formula & space group & case & method & theoretical band gap [eV] \\
\hline
MgRh2Sn2Y & P-3m1, #164 & in the MgYRh2Ge2 lattice & r2SCAN+SOC & 0.0 \\
Se4TiZr3 & Fdd2, #43 & ε_biax = -1.6% in the (100) plane & GGA-PBEsol & 0.0 \\